Computed values

* bare (0001)-oriented β-Si3N4 surface, Si atom (in C4H11NSi; bonded to 2 C and N, and to N of the surface) of reacted SiMe3(NMe2) (split into C4H11NSi (on N and Si), H (on N) and CH3 (on Si)), surface coverage 0.67 nm⁻²: PBEsol ΔSCF on r²SCAN+rVV10 geometries (remark: not checked against measurements; the surface is metastable, as it has a lower form; other products may be lower) Si 2p3/2 binding energy shift with respect to Si bound to one N and 3 C in gaseous (dimethylamino)trimethylsilane 1.85 eV
* freestanding Hf0.5Zr0.5O2 membrane with (100) faces and 6 cation layers, derived from the monoclinic P21/c polymorph, alternating Hf/Zr layers, coverage of 3 H2O per 27 Å² surface cell on each side: r²SCAN on r²SCAN+rVV10 geometries (remark: the same calculation in r2SCAN+rVV10 missed its lab check) E_surf (mean of both faces, relative to the crystal and free H2O at 0 K) -0.44 J/m², adsorption energy per H2O relative to the bare film (negative if favorable) -1.297 eV
* HfO2 on Si(001), added Cl atom (bonded to 1 Si at 2.08 Å; 1.3 Å into the amorphous HfO2 from the interface) at a Si dangling bond (backed by three Si) with added Cl (charge 0; 0.3 Å into the amorphous HfO2 from the interface) in a stack: HSE06 ΔSCF (remark: atoms' shifts narrowly missed their lab check; one small model of the interface) depth of the Cl 2p3/2 core level below the Si valence band maximum, calibrated using one measured XPS peak 198.34 eV
* baddeleyite-type HfO2, Au_{i}, charge +2, spin 1/2, about Ci symmetry, nucleus: O with 1 Au at 2.10 Å and 3 Hf at 2.18 to 2.21 Å, 2.1 Å from the atom with the most spin, mean of 2 alike: HSE06 (remark: this charge is never the stable one) isotropic ¹⁷O hyperfine constant A_iso -50.5 MHz, anisotropic part b of the ¹⁷O hyperfine interaction (A∥ = a_iso + 2b) -24.3 MHz, CQ(¹⁷O) -5.17 MHz, asymmetry of the EFG tensor 0.56, N↑ − N↓ in the atom's Voronoi cell 0.139 electrons, local s-channel spin population (PAW-sphere projection) 0.007 electrons
* gas-phase reaction Zn(OiPr)2 + H2S → Zn(OiPr)(SH) + iPrOH: ωB97M-V//PBE0-D3(BJ) (remark: not checked against measurements; the reactants first form a complex; the barrier from the reactants' complex may be much higher) single-step enthalpy of the transition state relative to separated reactants at 298 K -14.7 kJ mol⁻¹, single-step Gibbs energy of the transition state relative to separated reactants at 298 K and 1 bar 33 kJ mol⁻¹, single-step Gibbs energy of the transition state relative to separated reactants at 500 K and 1 bar 66 kJ mol⁻¹, single-step Gibbs energy of the transition state relative to separated reactants at 700 K and 1 bar 98 kJ mol⁻¹
* amorphous mixed oxide of indium, gallium and zinc in the atomic proportions 4:1:1, O atom (bonded to 4 In at 2.17 to 2.31 Å), quenched, defect-free, sample ID 2: r2SCAN (remark: such values missed their lab check; a learned potential made the glass) ¹⁷O C_Q -1.97 MHz, asymmetry ηQ of the quadrupole coupling tensor 0.56
* hexagonal AlCV2 (space group P63/mmc), Si_{V}: RPBE on r²SCAN geometries (remark: not checked against measurements) Si impurity formation energy, referenced to bulk Si and bulk V 2.73 eV
* HCHO adsorbed on Si-terminated tetragonal WSi2(112): rev-vdW-DF2 zero-point energy change on adsorption (ΔZPE) 0.11 eV, total net Bader charge summed over the adsorbate atoms -1.39 e, work function change upon adsorption at one adsorbate per 1.24 nm² -0.17 eV, largest harmonic frequency of the adsorbed species 2995 cm⁻¹
* surface reaction SiH2F2* → SiH2F* + F* on the Si-terminated IrSi(011) surface (axes b < a < c): r²SCAN+rVV10//rev-vdW-DF2 (remark: the same calculation in rev-vdW-DF2 missed its lab check; the path may rise further; only an estimate, as no saddle converged) barrier height from the adsorbed reactant to the transition state 0.37 eV, TS energy vs. gas-phase reactant 0.03 eV
* InGaZnO4 in a low-density amorphous state at 5.24 g/cm³, In atom (with a share of the trapped electrons; neighbours O at 2.05, 2.10, 2.15 and 2.22 Å; nearest metal In at 2.81 Å; 5.82 Å from the defect) at an O vacancy holding one H (charge -1; as H on metal; the missing O was bonded to 2 Ga and 1 Zn; nearest metals Ga at 1.8 Å, Zn at 2.0 Å, Ga at 2.8 Å, Zn at 3.1 Å and Zn at 3.6 Å): r2SCAN (remark: such values missed their lab check, which had only other elements; a learned potential made the glass; it may ionize in a larger cell; metals trap two of the electrons, and in HSE06 such forms are almost never as stable as charge +1; the sign means little, as η is near 1) nuclear quadrupole interaction constant C_Q(¹¹⁵In) -187 MHz, asymmetry ηQ of the quadrupole coupling tensor 0.97
* the gas-phase dissociative ionization e⁻ + MoCl4(OiPr) → MoCl4⁺ + OiPr + 2 e⁻: B2GP-PLYP-D3(BJ)//ωB97X-D3(BJ) (remark: not checked against measurements) thermodynamic threshold (T = 0 K) 11.34 eV
* MFM capacitor at V = 0 (film: Pca21 Hf0.5Zr0.5O2 (001), both electrodes: Pd (111)), 8 cation planes thick, ordered alloy, fcc Pd strained to fit the film, abrupt single-domain model, polarization counted from cubic fluorite, at the interface that the polarization points away from: r²SCAN+rVV10 (remark: not checked against measurements; the electrode is strained by up to 5.4%) surface density of contacts between the film's Zr and the electrode's Pd 11.4 per nm², minimum Zr(film)–Pd(electrode) interatomic distance d_min 3.00 Å, average length of interfacial contacts between Zr atoms of the film and Pd atoms of the electrode 3.36 Å
* LiPdIn2 (space group Fm-3m), (001) top surface, current along [110], single crystal with fully diffuse surfaces: r²SCAN + a Boltzmann size-effect model (remark: not checked against measurements; its bulk resistivity comes from a calculation that missed its lab check) film resistivity ρ at t = 5 nm, T = 295 K 19.0 μΩ cm, film resistivity ρ at t = 10 nm, T = 295 K 14.6 μΩ cm, film resistivity ρ at t = 20 nm, T = 295 K 12.1 μΩ cm
* HI adsorbed on N-terminated ε-TaN(10-11): detailed balance with unit sticking on rev-vdW-DF2 (remark: this method missed its lab check on binding energies; some starts fell apart, so it may be short-lived) log10 of the desorption rate constant in s⁻¹ at 200 °C 3.5, log10 of the desorption rate constant in s⁻¹ at 300 °C 5.5, log10 of the desorption rate constant in s⁻¹ at 400 °C 6.9
* antipolar orthorhombic (Pbca) ZrO2 with Si on 3.12% of the cation sites, stress-free, one quasi-random Zr31SiO64 cell: r²SCAN+rVV10 (remark: not checked against measurements) calculated bandgap (counting any defect levels) 4.08 eV
* one K atom on free-standing graphene with a single C vacancy whose 3 rim atoms are replaced by N: r²SCAN+rVV10 (remark: not checked against measurements; assumes that the spin changes freely) penetration barrier through the sheet from the landing site 8.23 eV
* hexagonal La2O3, O_{i}–H_{i}, charge 0, spin 1/2, about Cs symmetry, nucleus: La with 8 O at 2.34 to 3.02 Å, 2.39 Å from the atom with the most spin: DD-PBE0 on HSE06 geometries (remark: this charge is never the stable one) N↑ − N↓ in the atom's Voronoi cell -0.009 electrons
* product complex of the gas-phase silylation Cu(P(CH3)3)Cp + SiH4 → Cu(P(CH3)3)(SiH3) + CpH, singlet state: PW6B95-D3(BJ)//ωB97X-D3(BJ) (remark: not checked against measurements) ΔH(298 K) relative to separated reactants 40.8 kJ mol⁻¹
* 4H-CSi, complex formed by the H interstitial and a vanadium atom occupying a Si lattice site, 4H polytype, charge +2, C3v symmetry, local vibrational mode: the only one found about its light atoms, mainly a stretch of C-H: r2SCAN (remark: further local modes may be missing) change in harmonic wavenumber upon deuteration at the defect's H site -849.4 cm⁻¹, harmonic H/D frequency ratio with the defect's H replaced by D 1.372, ¹²C→¹³C isotope shift of the harmonic frequency for one C atom 1.09 Å from the defect's H -7.2 cm⁻¹
* thermal (plasma-free) ALD of Ru on Ru(0001), Ru(tmm)(CO)3 + N2H4 chemistry, doses: 10 Pa for 2 s then 100 Pa for 10 s, with 5 s purges, tmm: trimethylenemethane: a mean-field microkinetic model on r²SCAN+rVV10//rev-vdW-DF2 (worse than guessing on published processes) (remark: this model missed its lab check; the model has no sink for the precursor's carbon, so any that stays limits growth; no sign that the precursor is stable) upper temperature limit of the ALD window (scanned from 50 to 400 °C) 400 °C
* 3-atom Co nucleus on low-cristobalite SiO2(101) covered with 4.9 Si-CH3 moieties per nm², putative global minimum, unreacted with the surface: rev-vdW-DF2 (remark: the same calculation in r2SCAN+rVV10 missed its lab check; an atom lies within the surface; rests on an intact structure that is metastable against reacting with the surface; a cluster reacted with the surface in this method; the flat form isn't level) island binding energy per atom with respect to well-separated adatoms (> 0 if bound) 1.66 eV, detachment energy of one atom to an isolated adatom 2.27 eV, energy per atom relative to the bulk metal 3.17 eV, energy released per atom on forming the adsorbed cluster from free gas-phase atoms (positive if exothermic) 2.00 eV
* the rock-salt TaC(001) / fcc Ir(111) junction, listed from the bottom up, matched at 10:15 surface cells, strained by up to 1.9%, each crystal's close-packed rows turned from the last one's by 4°: LAK + Landauer transport (remark: the same calculation in r2SCAN missed its lab check on sharp joins of pure metals; an idealized interface) RA 1.67 fΩ m², mode-averaged reflection probability of electrons injected from the bottom TaC electrode 57.4 %, ⟨R⟩ for electrons impinging from the top Ir lead 78.0 %, specific Landauer conductance (per unit area) 0.4052 ×10¹⁵ S/m²
* attack of two HF molecules in water that cleaves the Ge–O bond of Ge(OH)3-OGe(OH)3 (a molecular model of GeO2), 3 additional explicit water molecules, 1 M preassociated etchant, associative pathway: LC-ωPBE-D3(BJ)/SMD//B3LYP-D4 (remark: this method missed its lab check) complexation free energy at 25 °C (reactant complex minus separated reactants) 21.5 kJ mol⁻¹, relative Gibbs free energy of TS1 (Ge-F bond forming and 2 H transfers, 25 °C, separated reactants set to zero) 39.8 kJ mol⁻¹, relative Gibbs energy of intermediate 1 (adduct, 25 °C, separated reactants = 0) 20.0 kJ mol⁻¹, ΔG(IM2) relative to isolated reactants (adduct, T = 25 °C) 19.4 kJ mol⁻¹, free energy of the third transition state (Ge-O bond breaking) with respect to the isolated reactants at 25 °C 31.0 kJ mol⁻¹, ΔG of the product complex vs. separated reactants (25 °C) 6.4 kJ mol⁻¹
* wet-etch step in which HF and H3O⁺ in water jointly break the Ge-O bond of the GeO2 cluster model Ge(OH)3-OGe(OH)3, 3 additional explicit water molecules, 1 M preassociated etchant, associative pathway: ωB97M-V/SMD//B3LYP-D4 (remark: this method missed its lab check) free energy of activation ΔG_act (25 °C, max. rise from reactants or any prior minimum) 32.9 kJ mol⁻¹, base-10 logarithm of the per-bond Eyring rate in s⁻¹ at 25 °C and a pre-associated etchant concentration of 1 mol L⁻¹ 7.0